formula; functional; remark; result
Cl on O's site in free-standing monolayer BiOCl; rev-vdW-DF2; -; q at EF = E_VBM + Eg/2 1 e
substitutional Zr at the N site in a freestanding β-ZrNCl monolayer; dielectric-dependent range-separated hybrid r2SCAN; a further charge may be stable; "q at EF = E_VBM + Eg/2 2 e; most positive thermodynamically stable charge 2 e; lowest accessible stable charge state q 0.00 e"